DFT results

Formula, Case, Functional, Remark, Result
NbSi2 on GaAs(110), -, r2SCAN with HSE06 band edges, this method failed a lab check: a barrier's change between two contacts on one III–V crystal; this method failed a lab check: a barrier's change between two nitrides or other such compounds on Si or Ge, electron barrier height 0.67 eV; hole barrier height 0.56 eV
P-4m2 InGaSb2(112) [zincblende (110)] with a Fm-3m HfO2(110) overlayer, -, r2SCAN+rVV10 with HSE06 band edges, -, valence-band offset (HfO2 minus InGaSb2) -3.42 eV; conduction-band offset (HfO2 minus InGaSb2) 1.90 eV
P63/mmc MoTe2(0001) with a P42/mnm TiO2(100) overlayer, -, r2SCAN+rVV10 with HSE06 band edges, -, valence-band offset (TiO2 minus MoTe2) -2.69 eV; conduction-band offset (TiO2 minus MoTe2) -0.53 eV
"largely disordered LaW/a-HfSiO4, with 4.5 O/nm² at the interface", -, r2SCAN with HSE06 band edges, a learned potential made the glass; doubtful, hole barrier height 5.001 eV
Mg2Au on top of AlN(000-1), -, DFT (r2SCAN), -, interfacial energy γ 1.52 J/m2
Fd-3m NdPt2(100) grown on Pm-3m Po(100), -, r2SCAN+rVV10, -, ideal work of separation 2.24 J/m2; minimum atom–atom distance between film and substrate 2.67 Å; interfacial contact potential -2.21 eV
CuS on top of AlN(0001), -, DFT (r2SCAN), -, interfacial energy γ 1.88 J/m2
1L PdS2 in contact with As(0001), -, r2SCAN+rVV10, -, unrelaxed W_sep 0.287 J/m2; interlayer distance 3.052 Å; WF of the contact 4.549 eV; ΔE_vac on adding the sheet -0.012 eV
P63/mmc V2AlC(0001) grown on P-31m InSiTe3(0001), -, r2SCAN+rVV10, -, minimum atom–atom distance between film and substrate 2.42 Å; interface dipole 0.44 eV
Fd-3m Si(111) with a Pmn21 Ag3PS4(010) overlayer, -, r2SCAN+rVV10 with HSE06 band edges, -, valence-band offset (Ag3PS4 minus Si) -0.38 eV; conduction-band offset (Ag3PS4 minus Si) 0.80 eV
"(111)-oriented TiSi contact on (001)-oriented silicon, with boron substituted for silicon at the interface", 1.12×10¹⁴ cm⁻², hybrid DFT (HSE06), an idealized interface; the same calculation in r2SCAN failed its lab check, "energy difference ΔE for Si-site substitution in bulk-like Si, measured from the main interface site 1.25 eV; E_rel (substitutional, Si atomic layer 3, main interface site = 0) 0.40 eV; energy change on moving the impurity from the main interface site to the Si site in the first atomic layer of TiSi 0.00 eV; E_rel (Si site, TiSi interior, main interface site = 0) 0.65 eV"
Pb on top of N-terminated diamond(110), -, DFT (r2SCAN), -, interfacial energy γ 6.02 J/m2